formula; symmetry; system; functional; remark; result
Mo; Im-3m; free-standing (111) slab, 1.18 nm thick,, thickness: 13 atomic layers, top-side adsorbate: ordered H at 5.8 atoms/nm², temperature: 300 K, transport direction: [1-21]; PBEsol on rescaled r2SCAN geometries; not checked against measurements; "ballistic Landauer conductance per width 7.70 G₀/nm; ballistic conductance per unit cross-sectional area 0.508 ×10¹⁵ S/m²; per-area ballistic conductance ratio (G/A)/(G/A)_bulk 0.398; electrical conductivity normalized to the bulk value for the same constant relaxation time 0.134; ballistic conductance relative to the clean film along the same crystal direction 1.00"
3C-CSi; -; B–B complex (B_{C}–B_{Si}), 3C polytype, charge -1, spin 1/2, about C3v symmetry, nucleus: C with 4 Si at 1.88 to 1.90 Å, 6.09 Å from the atom with the most spin, mean of 3 alike; PBEsol on HSE06 geometries; -; "A_iso(¹³C) 6.56 MHz; b(¹³C) (where A∥ = a + 2b) 1.35 MHz; net spin within the atom's Voronoi cell 0.013 electrons"
unpassivated (10-10) face of wurtzite ZnO; -; ordered monolayer of C6H6O (R-OH → RO* + H*, R = phenyl, H* on a surface anion); rev-vdW-DF2; this kind of calculation missed its lab check; SAM packing density with the lowest energy per adsorbate (2.39 vs 2.98 vs 3.98) 2.98 molecules/nm²
C2SiTi3; P63/mmc; Be_{i} diffusion; RPBE on r2SCAN geometries; not checked against measurements; "in-plane migration barrier, (001) plane 0.83 eV; upper-bound activation energy for migration in three dimensions 4.41 eV; dissolution energy of Be at the rate-limiting saddle point (reference: bulk beryllium) 1.23 eV"
(100) HfF4; -; ligand transfer F* + CCl4 → Cl* + CFCl3, which hands Cl to a top Hf atom (originally bonded to 6 F), 1.52 nm² surface cell; transition-state theory on RPBE//r2SCAN+rVV10; r2SCAN+rVV10 missed its lab check on barriers; "common logarithm of the reaction frequency per free site in s⁻¹ at 150 °C, gas supplied at 1 Torr -14.8; common logarithm of the reaction frequency per free site in s⁻¹ at 250 °C, gas supplied at 1 Torr -11.7; common logarithm of the reaction frequency per free site in s⁻¹ at 350 °C, gas supplied at 1 Torr -9.6"
uncoated RuAl(110) substrate; -; ordered monolayer of the sulfonic acid C10H5F17O3S (R-SO3H → RSO3* + ½ H2, R = 1H,1H,2H,2H-perfluorodecyl), coverage 2.28 molecules nm⁻², 2 per surface cell; rev-vdW-DF2; "not checked against measurements; r2SCAN+rVV10's magnetism here may be an artefact"; "monolayer formation energy per molecule from the uncoated substrate and the vapor (negative values favorable) -2.24 eV; areal reaction energy ΔE/A (uncoated surface and gas as reference, ΔE < 0 favorable) -5.1 eV/nm²; work function Φ of the uncoated substrate 4.95 eV"
4H-SiC (space group P6₃mc) with 1.56% of the Si atoms replaced by Be (7.6×10²⁰ cm⁻³); -; neutral dopant in a periodic supercell, hexagonal site with 4 C neighbors, undoped r2SCAN lattice parameters, 3m site symmetry, without SOC; LAK on r2SCAN geometries; "not checked against measurements; another form is close in energy, and other methods may prefer it; its carriers are neither clearly free nor bound"; "magnetic moment per dopant atom 1.17 μB; μ(Be) 0.05 μB; spin moment on the atoms adjacent to Be 0.40 μB"
gas-phase reaction Hf(CH3)2Cp2 + cyclo[OSiH2OSiH2OSiH2OSiH2] → Hf(OSiH2OSiH2OSiH2OSiH2(cyclo[CHCHCHCHCH]))(CH3)2Cp; -; "second reactant: a molecular model of a siloxane ring of four Si; surface modeled: silica"; transition-state theory with Eckart tunneling on ωB97M-V//ωB97X-D3(BJ); "not checked against measurements; another of the model's groups binds in the highest saddle, which may lie too low"; "log₁₀ of the second-order rate constant (cm³ molecule⁻¹ s⁻¹) in the infinite-pressure limit at 100 °C -39.3; log₁₀ of the second-order rate constant (cm³ molecule⁻¹ s⁻¹) in the infinite-pressure limit at 200 °C -34.6; log₁₀ of the second-order rate constant (cm³ molecule⁻¹ s⁻¹) in the infinite-pressure limit at 300 °C -31.5; log₁₀ of the second-order rate constant (cm³ molecule⁻¹ s⁻¹) in the infinite-pressure limit at 400 °C -29.2"
B2Hf; P6/mmm; interstitial O atom (O_{i}), lowest-energy site, O coordinated by 1 B, relative to gas-phase O2; RPBE on rescaled r2SCAN geometries; not checked against measurements; "E_sol (no ZPE) 2.28 eV; ZPE-corrected solution energy (ZPE from r2SCAN) 2.37 eV"
polar orthorhombic HfO2; Pca21; Y substitutional on Hf (Y_{Hf}), q = +1, S = 1, approximate C1 symmetry; DD-PBE0 on HSE06 geometries; "a lower, rearranged state exists; the defect's images may have set the spin's place; the electron may be partly the host's own"; "total spin-up minus spin-down population of the Hf atoms -0.07 electrons; total spin-up minus spin-down population of the O atoms 2.07 electrons; total spin-up minus spin-down population of the Y atoms 0.00 electrons"
Si vacancy (V_Si) near the SiO2/4H-SiC(1-100) interface; -; 0.2 Å deep in the 4H-SiC at interface 2, bonded to 3 C atoms and 1 O atoms; r²SCAN; "one site in one model; a metastable level in HSE06; a broken-symmetry spin state; the same calculation in HSE06 missed its lab check"; (-1/-2) charge transition level above the VBM of 4H-SiC 1.81 eV
a-GaZnO (Ga:Zn = 1:1); -; Ga atom (bonded to 4 O at 1.81 to 1.88 Å) (the higher in coupling of 2 such), undefected host, quenched structure no. 5; LAK on r2SCAN geometries; "such values missed their lab check; a learned potential made the glass"; ⁷¹Ga quadrupole coupling constant (C_Q) 15.2 MHz